r2SCAN meta-GGA predicts that PbCd2ZnSe4 [P1] (P1 configuration, 58% heteroatomic pairs) has a hole mass (harmonic mean over directions) of 0.736 m_e and an energy relative to the Cm order with 46% unlike pairs of -9.622 meV/atom.